Task: estimate the r2SCAN meta-GGA result for ScCoBN (P4/nmm).
Answer: C_abs/V of a small sphere in water (400–700 nm) 17 μm²/μm³ and C_abs/V of a small sphere in water (700–1350 nm) 6.1 μm²/μm³

Task: estimate the r²SCAN+rVV10 result for NdSBr (P2_1/c).
Answer: Bader partial charge averaged over Nd sites 2.00 e, Bader partial charge averaged over S sites -1.27 e and Bader partial charge averaged over Br sites -0.73 e

Task: estimate the r²SCAN+rVV10 result for Ba4In2Se2S5 (P4/mbm).
Answer: Bader partial charge averaged over Ba sites 1.48 e, Bader partial charge averaged over In sites 1.20 e, Bader partial charge averaged over Se sites -0.99 e and Bader partial charge averaged over S sites -1.27 e

Task: estimate the r2SCAN meta-GGA result for La2MgZn (P4/mmm).
Answer: ωp 3.47 eV, Fermi-surface rms average of vF 4.04 ×10⁵ m/s, ρλ 18.1 ×10⁻¹⁶ Ω m², ħω_p,min 3.21 eV, highest plasma frequency ωp in any direction 3.93 eV and resistivity scaling figure of merit ρλ for the best axis 14.0 ×10⁻¹⁶ Ω m²

Q: What does r2SCAN meta-GGA give for MgIrGa (P-6m2)?
A: The nearest-neighbour Ir–Ga distance is 2.46 angstrom and the nearest-neighbour Mg–Ir distance is 2.89 angstrom.

Task: estimate the r²SCAN+rVV10 result for NaZnInCl4 (P2_1/m).
Answer: hull distance 26 meV/atom, cohesive energy 3.02 eV per atom and ρ_calc 3.18 g/cm3

Task: estimate the r2SCAN meta-GGA result for LaMgB12 (P4/mmm).
Answer: elastic constant C11 453 GPa, elastic constant C12 27.8 GPa, elastic constant C13 25.3 GPa, elastic constant C33 438 GPa, elastic constant C44 11.4 GPa and elastic constant C66 41.2 GPa

Task: estimate the r2SCAN meta-GGA result for Zr3Cu4Sn6 (I4/mmm).
Answer: Re(ε) at 633 nm 1.6 and imaginary relative permittivity (2nk) at 633 nm 26